Simulation summary

BaNi2Sn2O7 (I4/mmm) was studied in r²SCAN+U, where its splitting between the top valence band and the next same-spin band equals 0.00 eV.